DFT results

The (11-20) surface of HfTi2SiC4 [P3m1] (5.0 Å film) was studied in HSE06, where its surface energy equals 2.00 J m-2.
The (0001) surface plane of palladium gold bismuth antimonide Pd3AuBi6Sb2 [R-3] (film 4.0 angstroms in thickness) was studied in SevenNet-0 (machine-learned potential) (remark: doubtful: the cells may differ in a second way, such as a distortion that only some of them made, so their differences needn't come from the stated change), where its surface energy equals 0.19 J m-2.
Within HISS, the (010) surface plane of GeSi3C3Sn [Amm2] (film 13.8 angstroms in thickness) (remark: doubtful: it includes the strain energy of another functional's geometry) is found to have a surface energy of 1.82 J m-2.
Within r²SCAN, the (10-10) surface of NbMoSi [P-62m] (6.0 Å film) is found to have a surface energy of 2.84 J m-2.
Within LDA, the (10-10) surface plane of Mg-Y-Ag-Zn compound Mg3Y3AgZn2 [P-62m] (film 6.5 angstroms in thickness) (remark: doubtful: it includes the strain energy of another functional's geometry) is found to have a surface energy of 1.54 J m-2.
Within GGA-PBEsol, the (001) surface of Ca2ZnO3 [Immm] (14.5 Å film) is found to have a surface energy of 1.42 J m-2.
The (100) surface plane of beryllium cadmium telluride Be4CdTe5 [I-4m2] (film 8.1 angstroms in thickness) was studied in GGA-PBEsol, where its surface energy equals 0.42 J m-2.
Within GGA-PBEsol, the (100) surface plane of MgCu2SiSe4 [I-42m] (film 11.3 angstroms in thickness) is found to have a surface energy of 0.74 J m-2.